Simulation summary

According to DFT-PBEsol, Ca3PdAl3Ge2 (P-62m) has a mean atomic volume of 20.0 Å³/atom.
According to BEEF-vdW, HfNiPdSn (F-43m) has a mean atomic volume of 17.0 Å³/atom.
At the DFT-PBEsol level, Hf3PdNi2Al3 (P-62m) shows a mean atomic volume of 15.9 Å³/atom.
At the DFT (r2SCAN) level, W4MnCr7Ge2Si2 (Fmm2) shows a mean atomic volume of 13.2 Å³/atom.